{"formula": "a 6-layer stack of BN in Ab Bc Ab Bc Ab Bc stacking", "case": "sites lettered from the bottom, anions in capitals", "xc": "LDA", "remark": "not checked against measurements", "vdW gap d_vdW between layers 1 and 2 from the bottom (atomic plane to atomic plane) [Å]": 3.226, "vdW gap d_vdW between layers 2 and 3 from the bottom (atomic plane to atomic plane) [Å]": 3.228, "vdW gap d_vdW between layers 3 and 4 from the bottom (atomic plane to atomic plane) [Å]": 3.228, "vdW gap d_vdW between layers 4 and 5 from the bottom (atomic plane to atomic plane) [Å]": 3.228, "vdW gap d_vdW between layers 5 and 6 from the bottom (atomic plane to atomic plane) [Å]": 3.224}